First-principles data

According to PBEsol + Landauer transport, Ag at the Σ3 (111)[1-10] symmetric tilt grain boundary in bcc Mo (substituting for Mo, 2.91 solute atoms per nm²) (remark: the same calculation in r2SCAN missed its lab check on pure metals' clean boundaries; may not be converged) has an increase in resistance-area product over the clean boundary of 0.191 fΩ m², an area-normalized resistance of 0.963 fΩ m², an average electron reflection coefficient of 54.7 % and a conductance per area from the Landauer formula of 0.5675 ×10¹⁵ S/m².
At the LAK + Landauer transport level, Si guest atoms at the symmetric (10-12)[1-210] tilt boundary of hcp Ru (substituting for Ru, 2.92 solute atoms per nm²) (remark: the same calculation in r2SCAN missed its lab check on pure metals' clean boundaries; may not be converged) shows an increase in resistance-area product over the clean boundary of 0.015 fΩ m², an area-normalized resistance of 0.566 fΩ m², an average electron reflection coefficient of 49.7 % and a conductance per area from the Landauer formula of 0.8781 ×10¹⁵ S/m².
According to r2SCAN + Landauer transport, Zn in the Σ = 5 (210) symmetric tilt boundary of fcc Cu, tilt axis [001] (substituting for Cu, 7.0 solute atoms per nm²) (remark: this method missed its lab check on pure metals' clean boundaries; may not be converged) has an increase in resistance-area product over the clean boundary of -0.003 fΩ m², an area-normalized resistance of 0.138 fΩ m², an average electron reflection coefficient of 13.8 % and a conductance per area from the Landauer formula of 0.9975 ×10¹⁵ S/m².
At the PBEsol + Landauer transport level, Cl in the Σ = 5 (310) symmetric tilt boundary of fcc Rh, tilt axis [001] (substituting for Rh, 4.38 solute atoms per nm²) (remark: the same calculation in r2SCAN missed its lab check on pure metals' clean boundaries; the solute changed the boundary's structure; the functionals differ widely on the added resistance; may not be converged) shows an increase in resistance-area product over the clean boundary of 0.042 fΩ m², an area-normalized resistance of 0.585 fΩ m², an average electron reflection coefficient of 57.9 % and a conductance per area from the Landauer formula of 0.9890 ×10¹⁵ S/m².
According to LAK + Landauer transport, sulfur occupying aluminum sites at a Σ7 (321)/[-111] symmetrical tilt boundary in NiAl with the CsCl structure (3.26 solute atoms per nm²) (remark: the same calculation in r2SCAN missed its lab check on pure metals' clean boundaries; the solute changed the boundary's structure; may not be converged) has an increase in resistance-area product over the clean boundary of -0.013 fΩ m², an area-normalized resistance of 0.777 fΩ m², an average electron reflection coefficient of 44.8 % and a conductance per area from the Landauer formula of 0.5761 ×10¹⁵ S/m².